| Crystal | Space group | System | Method | Remark | Result |
|---|---|---|---|---|---|
| 4H-silicon carbide | - | sodium-on-silicon substitution, 4H polytype, quasi-cubic (k) Si site, neutral, 3 unpaired electrons | DFT (PBEsol) | from a small supercell, whose images affect the defect strongly | nearest-neighbor Na–C distance (3 C atoms) 2.19 Å; k_stretch(Na–C) for the 3 nearest C atoms 5.2 eV/Å²; 4th shortest Na–C interatomic distance 2.23 Å; bond-stretching force constant k between Na and its 4th closest C atom 4.5 eV/Å² |
| C | Fd-3m | Na on C's site, charge +1, 2 unpaired electrons | DFT (r2SCAN) | rough, as its spin state depends on the k-points | nearest-neighbor Na–C distance (4 C atoms) 1.92 Å; k_stretch(Na–C) for the 4 nearest C atoms 16.4 eV/Å² |